In3AlSb4 (101) (I-42m, #121), a half-occupied layer of Sb termination above In, from the bulk band edges; HSE06; ionization energy: 4.55 eV
zinc-blende ZnS, Sb interstitial migration, q = +1; RPA+ on HSE06's orbitals (remark: this method missed its lab check); 3D migration barrier: 0.83 eV
PdSn4 (010) (Ccce, #68), 2 Sn termination above Pd; r2SCAN; isotropic surface stress f (tensile positive): -0.9 N/m
Zr3Ru4Sb (10-11) (R-3m, #166), a half-occupied layer of Sb termination above Ru; r2SCAN; site-projected magnetic moment of the outermost Ru atoms: 0.00 μ_B
m-HfO2, vacant Hf site adjacent to a W-for-Hf substitution (VHf–WHf); HSE06 (remark: W_Hf–v_Hf(-4) may not be converged; W_Hf–v_Hf can rearrange into a lower defect); (3-/4-) CTL above the VBM: 4.64 eV; (3-/4-) CTL below the CBM: 1.05 eV
ThPo2 (P-3m1, #164); r2SCAN+rVV10; energy above the convex hull: 53 meV atom⁻¹; cohesive energy: 4.77 eV atom⁻¹; calculated density: 8.55 g/cm^3; E_form (SOC): -0.926 eV atom⁻¹
YNiBi0.514Sb0.486 (F-43m, #216), configurationally random alloy; HSE06; calculated E_gap with SO coupling: 0.30 eV; calculated band gap bowing parameter: 0.01 eV
SnGe3O8 (Immm, #71), N-for-O substitution (NO), 4j site at (0.5, 0, 0.31); r2SCAN with HSE06 band edges; emission FWHM at 300 K for hole capture in charge state -1: 0.67 eV
Sr2HfS4 (021) (Pbam, #55), a half-occupied layer of S termination above a half-occupied layer of S and Sr, from the bulk band edges; HSE06; E_vac − E_CBM: 3.29 eV
In2SnO5 (Cmcm, #63); r2SCAN; volume: 14.1 Å3/atom
KOH·4H2O (010) (P2_1/c, #14), H termination above H and O, from the bulk band edges; r2SCAN+rVV10; E_vac − E_CBM: 0.66 eV
Ba3P2Se8 (P2_1/c, #14), vacant Ba site (VBa), Wyckoff position 4e (0.42, 0.52, 0.33), at the chemical potential limit most favorable to the defect; r2SCAN+rVV10 with HSE06 band edges (remark: further charges may be stable); ΔH_f (E_F = E_VBM + E_g/2): 1.23 eV